{"formula": "reaction Ir(EtCp)(chd)* → Ir(cyclo[C(CHCH3)CHCHCHCH])(chd)* + H* on Ir(211)", "case": "chd: 1,3-cyclohexadiene", "xc": "harmonic transition-state theory on r2SCAN+rVV10//rev-vdW-DF2", "remark": "the same calculation in rev-vdW-DF2 missed its lab check on barriers; an adsorbate's ring lies on the surface, and has nearly left its metal; the saddle is mainly another motion than the bond's breaking", "base-10 logarithm of the forward reaction rate constant in s⁻¹ at 200 °C": 9.9, "base-10 logarithm of the forward reaction rate constant in s⁻¹ at 300 °C": 10.3, "base-10 logarithm of the forward reaction rate constant in s⁻¹ at 400 °C": 10.6, "log10(k_rev/s⁻¹) at 300 °C, per site at unit coverages": -2.1}
{"formula": "product complex of the gas-phase ligand exchange Rh(hfac)(CO)2 + SiH2I2 → RhI(CO)2 + SiH2IOC(CF3)(CHC(CF3)(O))", "case": "singlet; hfac: hexafluoroacetylacetonate", "xc": "ωB97X-D3(BJ)", "rhodium–oxygen distance for the bond that the reaction cleaves [angstrom]": 4.30, "Mayer bond order (MBO) of the Rh–O bond cleaved during the reaction": 0.00, "silicon–iodine distance for the bond that the reaction cleaves [angstrom]": 3.18, "Mayer bond order (MBO) of the Si–I bond cleaved during the reaction": 0.27, "Rh–I distance (bond formed in the reaction) [angstrom]": 2.63, "Mayer bond index of the Rh-I bond that the reaction creates": 0.65}
{"formula": "hydrolysis of the Ge-H bond of Ge(GeH3)3-H (a cluster model of germanium) by water assisted by H3PO4 in aqueous solution", "case": "3 further explicit waters, etchant at 1 mol/L, direct path with no adduct", "xc": "ωB97M-V/SMD//B3LYP-D4", "remark": "this method missed its lab check; ωB97M-V's barriers for Ge and SiGe are far above those from measured etch rates", "Gibbs free energy barrier at 25 °C (largest rise from the reactants or any preceding minimum) [kJ mol⁻¹]": 156.7, "log10(k_Eyring/s⁻¹) per bond at 25 °C with 1 mol/L etchant": -14.7, "log10 of the dilute-limit bimolecular TST rate constant per bond in M⁻¹ s⁻¹ at 25 °C": -14.7}
{"formula": "hydroxylated wurtzite ZnO(10-10), with 3.0 terminal OH, 3.0 bridging OH and 3.0 H2O per nm²", "case": "surface O atom (bonded to H and 3 Zn; donating an H bond to O; 1.8 Å below the adsorbate-free surface's top heavy atom) beside reacted hexafluoroacetylacetone (enol) (split into C5HF6O2 (on Zn) and H (on O)), coverage 0.75 per nm²", "xc": "r2SCAN ΔSCF on r2SCAN+rVV10 geometries", "remark": "its lab check passed, but had no case like this; other products may be lower", "EB(O 1s) (adsorbate-free surface E_vac = 0, calibrated to one experimental line) [eV]": 536.70, "O 1s BE shift from the substrate signal [eV]": 1.74, "O 1s initial-state shift vs. the substrate line [eV]": 0.79, "screening component of the substrate-referenced oxygen 1s binding-energy shift [eV]": 0.95}